With r²SCAN, we obtain for La on Hf's site next to Si on Hf's site in HfO2 [Pca21] (remark: some electrons of La_Hf–Si_Hf(-3) may be the host's own) a binding energy (positive = bound) for (La_Hf–Si_Hf) (q = -3) formed from La_Hf (q = -1) + Si_Hf (q = -2) of 0.15 eV.